Computed values

HSE06 ΔSCF on r2SCAN+rVV10 geometries predicts that a surface Hf atom (bonded to 6 O, and to N of the adsorbate; 1.2 Å below the adsorbate-free surface's top heavy atom) beside intact adsorbed NF3 on monoclinic HfO<sub>2</sub>(001) hydroxylated to 7.6 bridged OH groups/nm² (coverage 0.95 per nm²) (remark: its lab check passed, but had no case like this; at best metastable, as a reacted form is lower; less sure for a transition metal in a compound) has a core-level Hf 4f7/2 binding-energy shift (relative to the substrate's own line) of 0.04 eV. r2SCAN ΔSCF on HSE06 geometries predicts that an O atom (bonded to 2 Si at 1.65 Å with an angle of 116°; bonded to the added Si; 1.6 Å into the amorphous SiO2 from the interface) at Si on C's site (charge 0; 0.2 Å into the amorphous SiO2 from the interface) in a stack of SiO<sub>2</sub>/4H-SiC(1-100) (remark: atoms' shifts narrowly missed their lab check; one small model of the interface) has a core-level O 1s binding-energy shift (relative to the mean line inside the amorphous SiO2 without the defect) of -0.88 eV.